r2SCAN meta-GGA run on Ti substituting for Ru at the coincidence interface of RuAl(110) with Ta-terminated WC-type TaN(0001), substituting on the most open Ru site, one solute atom per 1.51 nm², matched at 6:10 surface cells, rotated by 24.7°, TaN strained by 1.6% and -0.5% (remark: not checked against measurements; an idealized interface, with no sites tried inside the TaN) finished: segregation energy E_seg (zero: solute substituting in bulk RuAl, negative: bound) = 0.54 eV
DFT (PBEsol) run on W on the Ru site at the coincidence interface between RuAl(110) and Si-terminated 3C-SiC(111), interfacial solute density of one atom per 1.64 nm², 13:20 surface cells in coincidence at 16.1°, SiC side strained by 0.8% and -1.3% (remark: not checked against measurements; an idealized interface, with no sites tried inside the SiC) finished: E_seg at the most stable segregation site, relative to a substitutional site in bulk RuAl (negative if bound) = -0.35 eV
r2SCAN meta-GGA run on Co_Al substitution at the CSL Σ9 (221)[1-10] symmetric tilt boundary in RuAl (CsCl structure), replacing the most tightly squeezed aluminum atom, one solute atom for every 0.80 nm² (remark: not checked against measurements) finished: segregation energy E_seg (zero: solute substituting in bulk RuAl, negative: bound) = -0.19 eV
RPBE run on W_Al at the RuAl(110)/α-quartz SiO2(0001) coincidence interface with O-terminated SiO2, interfacial solute density of one atom per 1.26 nm², 10:6 surface cells in coincidence at 0°, SiO2 side strained by 1.1% and -1% (remark: not checked against measurements; an idealized interface, with no sites tried inside the SiO2; the partner has distorted; the host has moments that may be an artifact; the interface was relaxed in a higher electronic state) finished: E_seg at the most stable segregation site, relative to a substitutional site in bulk RuAl (negative if bound) = 0.63 eV